[HSE06 on r2SCAN+rVV10 geometries] a free-standing (001) film of 4 cation layers cut from monoclinic (P21/c) ZrO2, with 2 H2O taken up on each face per 27 Å² cell (remark: not checked against measurements; sensitive to the arrangement of H; the k-mesh can miss a band edge): IP (average of both sides) = 7.23 eV, EA (average of both surfaces) = 1.84 eV, calculated E_g (counting any surface states) = 5.4 eV